{"compound": "CsAg2GaF6", "space_group": "R-3", "method": "r2SCAN", "volume [Å³/atom]": 17.0}
{"compound": "Ce4AsTe3", "space_group": "I4/mmm", "method": "r2SCAN+rVV10", "volume [Å³/atom]": 31.7}
{"compound": "FrBa2Co2F9", "space_group": "R3m", "method": "r2SCAN+U", "volume [Å³/atom]": 15.5}
{"compound": "Sr5Ge5Si2", "space_group": "C2/m", "method": "r2SCAN", "volume [Å³/atom]": 26.7}